DFT results

When orthorhombic Hg₂Sc₇Te₂ in Imm2, No. 44 is calculated with r2SCAN+rVV10, the G-modulus is 35 GPa and the Young's modulus is 91 GPa.